[HSE06 on r²SCAN+rVV10 geometries] O-deficient, Mg-doped monoclinic HfO2 (P21/c), 6.25% of cation sites holding Mg and 3.12% of O sites empty for charge neutrality, clamped to the polar phase's (111) plane at -2% biaxial strain, in its own lowest orientation, one quasi-random Hf30Mg2O62 cell (remark: not checked against measurements; the monoclinic phase is strongly distorted): energy referenced to the polar Pca21 film = -31.4 meV per formula unit
[r²SCAN+rVV10] O-deficient, Y-doped monoclinic HfO2 (P21/c), 6.25% of cation sites holding Y and 1.56% of O sites empty for charge neutrality, clamped to the polar phase's (001) plane at +3% biaxial strain, in its own lowest orientation, one quasi-random Hf30Y2O63 cell (remark: not checked against measurements): energy referenced to the polar Pca21 film = -98.6 meV per formula unit
[HSE06 on r²SCAN+rVV10 geometries] polar o-ZrO2 with 6.25% of the cations replaced by Mg and 3.12% of the O sites left vacant as compensation, clamped to the polar phase's (001) plane at 0% biaxial strain, in its own lowest orientation, one quasi-random Zr30Mg2O62 cell (remark: not checked against measurements; the polar phase is strongly distorted; the best-oriented polar phase is strongly distorted): energy referenced to the polar Pca21 film = -2.7 meV per formula unit
[r2SCAN meta-GGA] O-deficient, Lu-doped monoclinic HfO2 (P21/c), 6.25% of cation sites holding Lu and 1.56% of O sites empty for charge neutrality, clamped to the polar phase's (001) plane at 0% biaxial strain, in its own lowest orientation, one quasi-random Hf30Lu2O63 cell (remark: not checked against measurements): energy referenced to the polar Pca21 film = -46.5 meV per formula unit
[HSE06 on r²SCAN+rVV10 geometries] tetragonal (P42/nmc) HfO2 with Gd on 6.25% of the cation sites and compensating vacancies on 1.56% of the O sites, clamped to the polar phase's (001) plane at -1% biaxial strain, in its own lowest orientation, one quasi-random Hf30Gd2O63 cell (remark: the same calculation in r2SCAN+rVV10 missed its lab check; the tetragonal cell is distorted, and is tetragonal only on average): energy referenced to the polar Pca21 film = 36.0 meV per formula unit
[DFT (PBEsol)] vacancy-compensated N-doped Hf0.5Zr0.5O2 in the antipolar Pbca phase (anion sites 3.12% N, O sites 1.56% vacant), clamped to the polar phase's (001) plane at -2% biaxial strain, in its own lowest orientation, one quasi-random Hf16Zr16O61N2 cell (remark: not checked against measurements): energy referenced to the polar Pca21 film = -41.6 meV per formula unit
[r2SCAN meta-GGA] t-Hf0.5Zr0.5O2:Gd (P42/nmc) with 12.5% Gd on the cation sublattice and 3.12% charge-compensating V_O on the O sublattice, clamped to the polar phase's (001) plane at 0% biaxial strain, in its own lowest orientation, one quasi-random Hf14Zr14Gd4O62 cell (remark: the same calculation in r2SCAN+rVV10 missed its lab check; the tetragonal cell is distorted, and is tetragonal only on average): energy referenced to the polar Pca21 film = 0.2 meV per formula unit
[r2SCAN meta-GGA] ferroelectric orthorhombic (Pca2_1) ZrO2 with 3.12% uncompensated oxygen vacancies (per O site), clamped to the polar phase's (111) plane at -2% biaxial strain, in its own lowest orientation, Zr32O62 cell (remark: not checked against measurements): energy referenced to the polar Pca21 film = 0.0 meV per formula unit
[DFT (PBEsol)] antipolar orthorhombic (Pbca) ZrO2 doped with 6.25 cat.% Ga, charge-compensated by oxygen vacancies on 1.56% of the O sites, clamped to the polar phase's (111) plane at +1% biaxial strain, in its own lowest orientation, one quasi-random Zr30Ga2O63 cell (remark: not checked against measurements): energy referenced to the polar Pca21 film = 7.0 meV per formula unit
[r²SCAN+rVV10] antipolar orthorhombic (Pbca) Hf0.5Zr0.5O2 doped with 6.25 cat.% Gd, charge-compensated by oxygen vacancies on 1.56% of the O sites, clamped to the polar phase's (001) plane at +2% biaxial strain, in its own lowest orientation, one quasi-random Hf15Zr15Gd2O63 cell (remark: not checked against measurements): energy referenced to the polar Pca21 film = -21.5 meV per formula unit
[DFT (PBEsol)] antipolar orthorhombic (Pbca) HfO2 doped with 3.12 cat.% Be, charge-compensated by oxygen vacancies on 1.56% of the O sites, clamped to the polar phase's (111) plane at +2% biaxial strain, in its own lowest orientation, one quasi-random Hf31BeO63 cell (remark: not checked against measurements): energy referenced to the polar Pca21 film = 6.0 meV per formula unit
[r²SCAN+rVV10] polar orthorhombic (Pca21) ZrO2 with Nd on 6.25% of the cation sites and compensating vacancies on 1.56% of the O sites, clamped to the polar phase's (111) plane at +2% biaxial strain, in its own lowest orientation, one quasi-random Zr30Nd2O63 cell (remark: not checked against measurements): energy referenced to the polar Pca21 film = 0.0 meV per formula unit
[HSE06 on r²SCAN+rVV10 geometries] orthorhombic antipolar polymorph of ZrO2 with Pbca symmetry, clamped to the polar phase's (011) plane at 0% biaxial strain, in its own lowest orientation (remark: not checked against measurements): energy referenced to the polar Pca21 film = -6.5 meV per formula unit
[r2SCAN meta-GGA] monoclinic (P21/c) ZrO2 with La on 6.25% of the cation sites and compensating vacancies on 1.56% of the O sites, clamped to the polar phase's (111) plane at +2% biaxial strain, in its own lowest orientation, one quasi-random Zr30La2O63 cell (remark: not checked against measurements): energy referenced to the polar Pca21 film = -4.3 meV per formula unit
[HSE06 on r²SCAN+rVV10 geometries] polar o-Hf0.5Zr0.5O2 with 12.5% of the cations replaced by La and 3.12% of the O sites left vacant as compensation, clamped to the polar phase's (111) plane at +2% biaxial strain, in its own lowest orientation, one quasi-random Hf14Zr14La4O62 cell (remark: not checked against measurements; the polar phase is strongly distorted; the best-oriented polar phase is strongly distorted): energy referenced to the polar Pca21 film = -4.5 meV per formula unit
[DFT-LDA] antipolar orthorhombic (Pbca) HfO2 doped with 6.25 cat.% Nd, charge-compensated by oxygen vacancies on 1.56% of the O sites, clamped to the polar phase's (111) plane at -2% biaxial strain, in its own lowest orientation, one quasi-random Hf30Nd2O63 cell (remark: not checked against measurements): energy referenced to the polar Pca21 film = -10.4 meV per formula unit
[DFT (PBEsol)] t-ZrO2 (P42/nmc) with 3.12% N on the anion sites and 1.56% compensating O vacancies (per O site), clamped to the polar phase's (111) plane at -2% biaxial strain, in its own lowest orientation, Zr32O61N2 cell (remark: the same calculation in r2SCAN+rVV10 missed its lab check): energy referenced to the polar Pca21 film = -7.5 meV per formula unit
[HSE06 on r²SCAN+rVV10 geometries] O-deficient, Ca-doped monoclinic Hf0.5Zr0.5O2 (P21/c), 6.25% of cation sites holding Ca and 3.12% of O sites empty for charge neutrality, clamped to the polar phase's (001) plane at +2% biaxial strain, in its own lowest orientation, one quasi-random Hf15Zr15Ca2O62 cell (remark: not checked against measurements): energy referenced to the polar Pca21 film = -79.1 meV per formula unit
[DFT (PBEsol)] t-ZrO2:In (P42/nmc) with 6.25% In on the cation sublattice and 1.56% charge-compensating V_O on the O sublattice, clamped to the polar phase's (111) plane at 0% biaxial strain, in its own lowest orientation, one quasi-random Zr30In2O63 cell (remark: the same calculation in r2SCAN+rVV10 missed its lab check): energy referenced to the polar Pca21 film = 14.2 meV per formula unit
[r²SCAN+rVV10] ferroelectric orthorhombic (Pca2_1) Hf0.5Zr0.5O2 with 1.56% uncompensated oxygen vacancies (per O site), clamped to the polar phase's (111) plane at -2% biaxial strain, in its own lowest orientation, one quasi-random Hf16Zr16O63 cell (remark: not checked against measurements): energy referenced to the polar Pca21 film = -0.3 meV per formula unit
[HSE06 on r²SCAN+rVV10 geometries] polar orthorhombic (Pca21) ZrO2 with Al on 12.5% of the cation sites and compensating vacancies on 3.12% of the O sites, clamped to the polar phase's (111) plane at 0% biaxial strain, in its own lowest orientation, one quasi-random Zr28Al4O62 cell (remark: not checked against measurements; the polar phase is strongly distorted; the best-oriented polar phase is strongly distorted): energy referenced to the polar Pca21 film = 0.0 meV per formula unit
[r2SCAN meta-GGA] polar orthorhombic (Pca21) HfO2 with La on 6.25% of the cation sites and Ta on 6.25% of the cation sites, clamped to the polar phase's (001) plane at -2% biaxial strain, in its own lowest orientation, one quasi-random Hf28La2Ta2O64 cell (remark: not checked against measurements): energy referenced to the polar Pca21 film = -21.2 meV per formula unit
[DFT-LDA] monoclinic (P21/c) Hf0.5Zr0.5O2 with Mg on 6.25% of the cation sites and compensating vacancies on 3.12% of the O sites, clamped to the polar phase's (001) plane at 0% biaxial strain, in its own lowest orientation, one quasi-random Hf15Zr15Mg2O62 cell (remark: not checked against measurements): energy referenced to the polar Pca21 film = -36.7 meV per formula unit
[DFT-LDA] Ti-substituted Hf0.5Zr0.5O2 with the tetragonal P42/nmc structure and an Ti cation fraction of 12.5%, clamped to the polar phase's (111) plane at -2% biaxial strain, in its own lowest orientation, one quasi-random Hf14Zr14Ti4O64 cell (remark: the same calculation in r2SCAN+rVV10 missed its lab check; the tetragonal cell is distorted, and is tetragonal only on average): energy referenced to the polar Pca21 film = -1.2 meV per formula unit